Within r²SCAN, the (001) surface of PdPt2 [I4/mmm] (ending in Pd over Pt) is found to have a work function of 5.0 eV.

Within r²SCAN, the (10-10) surface of BaAg5 [P6/mmm] (ending in half a plane of Ag over 2 Ag) is found to have a work function of 4.2 eV.

The (0001) surface of HfMnSb2 [P-3m1] (ending in half a plane of Mn over Sb) was studied in r²SCAN, where its work function equals 3.6 eV.

Within r²SCAN, a (101)-oriented Mg6CrVO8 surface [P4/mmm] (MgVO2 termination above Mg2O2) is found to have a work function of 2.7 eV.

Within r²SCAN, a (001)-oriented Sc3IrGa2 surface [P4/mmm] (Sc termination above Ir) is found to have a work function of 3.3 eV.

Within r²SCAN, the (100) surface of La2IrAgZn [P21/m] (ending in Zn over Ag) is found to have a work function of 3.5 eV.

Within r²SCAN, a (100)-oriented PdAl surface [P2_13] (PdAl termination above PdAl) is found to have a work function of 4.4 eV.

The (101) surface of Bi2Cu2O2TeSe [P4mm] (ending in Bi over O) was studied in r²SCAN, where its work function equals 3.6 eV.

a (011)-oriented LaPtGa2Al surface [Imm2] (a half-occupied layer of La termination above Al) was studied in r²SCAN, where its work function equals 3.0 eV.

Within r²SCAN, the (0001) surface of TaWIr6 [P-6m2] (ending in TaIr3 over WIr3) is found to have a work function of 5.4 eV.

Within r²SCAN, a (010)-oriented Mo5Al22 surface [Fdd2] (Al termination above Al and Mo) is found to have a work function of 4.1 eV.

a (10-10)-oriented YMn6Ge6 surface [P6/mmm] (YMn2Ge2 termination above 2 Ge) was studied in r²SCAN, where its work function equals 4.0 eV.

A (041) slab of zirconium pentatelluride (ZrTe5) [Cmcm] (Te (out of 3 Te) termination above Te, Zr, Te, 3 Te, 2 Te (out of 3 Te) and Te) was studied in r2SCAN+rVV10, where its work function equals 4.8 eV.

a (100)-oriented ZrMnP surface [Pnma] (Zr termination above Mn) was studied in r²SCAN, where its work function equals 3.3 eV.

Within r²SCAN, a (001)-oriented BaAg3Al2 surface [Cmcm] (2 Al termination above BaAg3) is found to have a work function of 3.9 eV.

a (11-20)-oriented Y3Mg3IrPd2 surface [P-62m] (2 Mg termination above IrPd2) was studied in r²SCAN, where its work function equals 3.5 eV.